tetragonal AlAg₅ [P4/mmm], -0.75% uniaxial strain along [100] by HSE06 hybrid DFT => min. optical phonon freq. at Γ (imag. as negative) 56.77 cm⁻¹
monoclinic LuLaS₂F₂ [C2/m] by r2SCAN-L => cell volume per atom 17.7 Å³ per atom